Simulation summary

* Ga₄SbAs₃ (space group Amm2, orthorhombic): TPSSh (remark: doubtful: it includes the strain energy of another functional's geometry) ΔE_mix vs. P42/mnm GaAs and P42/mnm GaSb 24.82 meV per atom